Simulation summary

pair of neutral O and As atoms in vacuum, lowest electronic state found, relative to the separate atoms | scalar-relativistic r2SCAN (remark: not checked against measurements) | pair interaction energy at an interatomic distance of 0.45 Å 732.6 eV | pair interaction energy at an interatomic distance of 0.5 Å 535.2 eV | pair interaction energy at an interatomic distance of 0.6 Å 304.2 eV | pair interaction energy at an interatomic distance of 0.7 Å 182.5 eV | pair interaction energy at an interatomic distance of 0.8 Å 109.8 eV | pair interaction energy at an interatomic distance of 0.9 Å 62.55 eV